Simulation summary

Q: What does r²SCAN give for Mg on the Ni site at the (110) twin boundary in MnP-type NiSi (Ni substitutional site, 2.9 Å off the boundary plane, 1 solute/0.68 nm²) (remark: not checked against measurements)?
A: The segregation energy from a substitutional site in bulk NiSi (negative if bound) is -0.29 eV.